Compound & System & Functional & Remark & Result \\
\hline
Ti_W at the (103)[010] symmetric tilt grain boundary in C11b WSi$_{2}$ & one solute per 1.00 nm² of boundary area & PBEsol & not checked against measurements & Rice-Wang change in work of separation per solute atom, solute at its most stable site on either fracture surface (negative if embrittling) -0.67 eV \\
F segregated at the Σ9 (114)[1$\bar{1}$0] symmetric tilt grain boundary in fcc Cu & one solute per 1.08 nm² of boundary area & r2SCAN & only its sign was checked against measurements & ΔW$_{sep}$ per solute atom (Rice-Wang), as-cleaved solute site, negative for embrittlement -1.84 eV; W$_{sep}$(segregated) − W$_{sep}$(clean), as-cleaved solute position -0.27 J m⁻² \\
Pt at the Σ17 (530)[001] STGB in bcc Mo & one solute per 0.87 nm² of boundary area & RPBE & only its sign in r2SCAN was checked against measurements & Rice-Wang change in work of separation per solute atom, solute at its most stable site on either fracture surface (negative if embrittling) -0.49 eV \\
Ag-doped Ir Σ5 (310)[001] symmetric tilt grain boundary (fcc) & one solute per 0.94 nm² of boundary area & PBEsol & only its sign in r2SCAN was checked against measurements & Rice-Wang change in work of separation per solute atom, solute at its most stable site on either fracture surface (negative if embrittling) -1.30 eV \\
Al at the Ir(111)/TaN(0001) coincidence interface with N-terminated WC-type TaN & A = 1.02 nm² per solute, coincidence lattice of 16:13 surface meshes, azimuthal rotation 13.9°, TaN strained by 2.7% and 2.7% & r2SCAN & this method missed its lab check; an idealized interface, with no sites tried inside the TaN; the fracture surfaces are metastable & Rice-Wang ΔW$_{sep}$ per solute, solute retained on the cleaved Ir surface (< 0 embrittling) 0.25 eV; W$_{sep}$(segregated) − W$_{sep}$(clean), solute on the Ir free surface 0.04 J m⁻² \\